DFT results

compound  space group  system  functional  remark  result
reaction Sc(MeCp)* → Sc(cyclo[C(CH2)CHCHCHCH])* + H* on Sc/Si-terminated ScSi(010) (axes c < a < b)  -  -  r2SCAN+rVV10//rev-vdW-DF2  the same calculation in rev-vdW-DF2 missed its lab check; the barrier may be too low, as DFT didn't follow the whole path  activation barrier from the adsorbed reactant 0.54 eV
rhombohedral Bi2Se3  R-3m  interstitial P  DD-RSH-CAM  a lower state may be missing; spin-orbit coupling matters here, and is left out; this method missed its lab check  transition level above valence band (+3/+1) 0.66 eV; transition level below conduction band (+3/+1) 0.09 eV
Si₂Cl₆(ads) on CoSi(100) (Co/Si-terminated, precovered with Cp at 1.9 × 10¹⁴ cm⁻²)  -  simulation cell of 1.56 nm² in the surface plane  RPBE//rev-vdW-DF2  the same calculation in rev-vdW-DF2 missed its lab check on clean surfaces  adsorption energy (negative if bound) 0.14 eV
amorphous In-Ga-Zn-O (In:Ga:Zn = 10:1:1)  -  H atom (neighbours In at 1.76 Å (which has 4 O); nearest O at 2.79 and 2.87 Å) at interstitial H (charge -1; as H on metal; nearest metals In at 1.8 Å, In at 2.8 Å, Zn at 2.9 Å, Ga at 3.2 Å and In at 3.2 Å)  r²SCAN  such values missed their lab check, which had only other elements; a learned potential made the glass; usually not the lowest form at this charge; includes a lasting rearrangement of the glass  quadrupole coupling C_Q of ²H 0.052 MHz; field-gradient asymmetry η 0.06
one Sc atom on free-standing monolayer 1H-WSe2 with a vacancy of one W and three of its Se neighbours (cut from the upper face)  -  where it lands from above  r2SCAN+rVV10  this method missed its lab check  height above the sheet's mid-plane 0.48 Å
zinc-blende ZnSe  F-43m  Ge on Se's site  DD-RSH-CAM  -  distance from the Ge atom to its nearest neighbour, Se (charge +4) 2.54 Å; displacement of the Ge atom from the lattice site (charge +4) 1.98 Å
antipolar orthorhombic (Pbca) ZrO2 with Zn on 3.12% of the cation sites and compensating vacancies on 1.56% of the O sites  -  clamped to the polar phase's (111) plane at +2% biaxial strain, in its own lowest orientation, one quasi-random Zr31ZnO63 cell  HSE06 on r2SCAN+rVV10 geometries  not checked against measurements  computed band gap (counting any defect levels) 5.03 eV
adsorbate-free β-Si₃N₄(0001)  -  C atom (in C2F2; bonded to C and F, and to Si of the surface) of reacted hexafluorobutadiene (split into C2F3 (on N and Si), C2F2 (on N and Si) and F (on Si)), areal coverage of 0.67 per square nanometer  HSE06 ΔSCF on r2SCAN+rVV10 geometries  its lab check passed, but had no case like this; the surface is metastable, as it has a lower form; other products may be lower  core-level C 1s binding energy (from the vacuum level of the adsorbate-free surface, calibrated to one measured line) 291.43 eV
an extra Ni atom in amorphous Si2N2O  -  Fermi level at mid-gap  DD-PBE0 on r2SCAN geometries  not checked against measurements; a learned potential made the glass; the guest binds to a flaw of the glass in some cells  most stable charge state 1 e
single Y interstitial in amorphous SiO₂ containing one OH group for every six Si atoms  -  in the 0 charge state, mean over the most stable site of each cell  PBEsol on r2SCAN geometries  not checked against measurements; the glass is a bond-switching model  solution energy (against bulk Y) -0.99 eV; solution energy (against a free Y atom) -5.60 eV
S substituting for Si, plus added H, near the SiO₂/Si(001) interface in structural model 3  -  3.7 Å deep in Si, measured from interface 1  HSE  one site in one model; this method missed its lab check  isotropic Si-29 hyperfine coupling of the atom with the most spin (charge state 0) -289.0 MHz
antiparallel bilayer of Bi2SeTe2 sliding from AbCaB CbAcB to AbCaB AcBaC stacking  -  stacking written from the bottom layer up, anion sites capitalized  rev-vdW-DF2  not checked against measurements; sensitive to the choice of valence shells  interlayer binding energy 19.89 meV/Å²; sliding barrier 30.76 meV per unit cell; sliding barrier per area 1.926 meV/Å²; peak interlayer shear stress 396 MPa
hexagonal AlN  P6₃mc  Se substituting for N at a c-type threading screw dislocation (TSD), b = [0001], u = [0001], lowest-energy core of those found, linear defect density 1/(10.0 Å)  HSE06 on r2SCAN geometries  the same calculation in r2SCAN missed its lab check in Si  binding energy to the dislocation (positive if they attract, Fermi level 1.8 eV above the valence band) 4.17 eV; binding energy to the dislocation (positive if they attract, Fermi level 3.94 eV above the valence band) 4.20 eV
cubic Ir  Fm3̄m  free-standing [111] nanowire (d = 1.52 nm), temperature 300 K, axial current flow, 85 atoms in the 1D unit cell  r²SCAN  not checked against measurements  ballistic conductance (Fermi level shifted by -0.2 eV) 13.7 G₀; ballistic conductance (Fermi level shifted by -0.1 eV) 12.8 G₀; ballistic conductance (Fermi level shifted by +0.1 eV) 12.8 G₀; ballistic conductance (Fermi level shifted by +0.2 eV) 14.6 G₀
rutile SnO2  P42/mnm  In on Sn's site next to In on Sn's site, in its lowest form at each charge  HSE  the pair may not be bound; the supercell may bias an open shell's anisotropy; not checked against measurements  transition level above the valence band top at a hydrostatic volume change of -1.5% (-1/-2) 1.157 eV; transition level above the valence band top at a hydrostatic volume change of +1.5% (-1/-2) 1.144 eV; transition level above the valence band top at -2% biaxial strain in the (001) plane (-1/-2) 1.175 eV; transition level above the valence band top at +2% biaxial strain in the (001) plane (-1/-2) 1.132 eV; transition level above the valence band top at -1% strain under uniaxial stress along [100] in the most favourable orientation (-1/-2) 1.158 eV; transition level above the valence band top at +1% strain under uniaxial stress along [100] in the most favourable orientation (-1/-2) 1.152 eV
interstitial O near the a-ZrO₂/a-Al₂O₃ interface  -  5.1 Å from interface 2 in a-Al₂O₃, bonded to 2 O for q = +2 and to 3 Al for q = -2  HSE  one site in one model; the defect moves or rebonds away from this site  net spin moment (charge state -2) 0.00 μB; length of the O atom's shortest bond, to Al (charge state -2) 1.789 Å; intrinsic atomic orbital (IAO) charge of the O atom (charge state -2) -0.89 e
Co atom inserted into amorphous Ta₂O₅  -  charge state +2, EF at midgap, averaged over the lowest-energy site of each cell  PBEsol on r2SCAN geometries  not checked against measurements; a learned potential made the glass  solution energy (against bulk Co) 0.42 eV; solution energy (against a free Co atom) -5.41 eV
bare Ni(111)  -  O atom (in ClMoO2; bonded to Mo, and to Ni of the surface) of reacted MoO2Cl2 (split into ClMoO2 (on Ni) and Cl (on Ni)), coverage 1.20 per nm²  r2SCAN on r2SCAN+rVV10 geometries  other products may be lower  Bader charge of O (ground state) -0.89 e; Bader charge of O (with the core hole, counting its charge) -0.65 e; adsorbate's gain of Bader electrons with the core hole (which overstates the charge transfer) 0.88
Hf(HF)(NH)F3 adsorbed on Hf/N-terminated HfN(100)  -  -  rev-vdW-DF2  -  net Bader charge on the adsorbate -1.06 e; work function change on adsorption (one adsorbate per 1.03 nm²) 0.30 eV; highest harmonic wavenumber of the adsorbate 3461 cm-1
zircon (O₄SiZr)  -  F–N complex (F_O–N_O), q = 0  r²SCAN  such values missed their lab check, which had only other elements  initial-state Zr 3d binding-energy shift from the perfect crystal (one atom 2.0 Å from the defect's centre) -0.31 eV; initial-state Zr 3d binding-energy shift from the perfect crystal (one atom 3.3 Å from the defect's centre) -0.50 eV; initial-state Zr 3d binding-energy shift from the perfect crystal (one atom 3.4 Å from the defect's centre) 0.26 eV
short-circuited W(110)/Pca2_1-HfO₂(001)/W(110) heterostructure  -  8 cation planes thick, bcc W strained to fit the film, abrupt single-domain model, polarization counted from cubic fluorite, with 1/2 O added for each outermost cation at its top interface  LDA on r2SCAN+rVV10 geometries  not checked against measurements; such voltages were far off in lab checks, mostly with the wrong sign  built-in voltage (top electron barrier minus bottom, at zero displacement field) 0.00 V
C substituting for Si at the metastable form of the coincidence interface of Si-terminated NiSi2(111) with O-terminated α-quartz SiO2(0001)  -  1 solute per 0.88 nm², 7:4 surface unit cell match, twist angle 19.1°, SiO₂ strain 2.4% and 2.4%  GGA-PBEsol  not checked against measurements; an idealized interface, with no sites tried inside the SiO2; the partner has distorted; the clean interface may be only metastable  segregation energy from its most stable form, off the lattice sites beside an empty Si site, in bulk NiSi2 (negative if bound) (most stable site) -2.62 eV
CH₃CH₂CH₂C adsorbed on the Co/Si-terminated CoSi₂(110) surface  -  -  r2SCAN+rVV10//rev-vdW-DF2  the same calculation in rev-vdW-DF2 missed its lab check  formation energy (against CH4(g) and H2(g)) 2.91 eV
clean (110) surface of W  -  reaction Me* + H* → CH4 (ligand's removal by adsorbed hydrogen; following CH4 → Me* + H*), 1.13 nm² slab cell  RPBE//r2SCAN+rVV10  not checked against measurements  activation barrier (from an intermediate) 1.38 eV; reverse barrier (largest rise from a minimum to a saddle) 0.95 eV